Pd₂Si (palladium silicide) (P6̄2m) was studied in PBEsol + defect scattering theory (remark: not checked against measurements; this defect holds the excess only below a site fraction of about 1e-04 at 400 °C; the crystal distorts easily, so it may depend on the cell; a host atom left its site as it relaxed; may depend on the cell's size; another form has nearly the same energy), where its residual resistivity per at.% excess Pd (dilute limit, Pd interstitials as the compensating defect) equals 155 μΩ cm.